Computed values

We ran hybrid DFT (HSE06) on magnesium hexafluorogermanate [#149] and found that its calculated electronic band gap is 8.55 eV.

We ran GW (G0W0 from r²SCAN) on Sr2LaTa3O11 [#71] and found that its calculated electronic band gap is 5.20 eV.